First-principles data

HSE predicts that YCo₂SiAs (I4mm, no. 107) has a magnetic moment of 0.34 μB per atom.
PBEsol+SOC predicts that TaW₄Mo (Cmm2, no. 35) has a density of states within about 0.2 eV of the Fermi level of 0.424 states/eV per atom.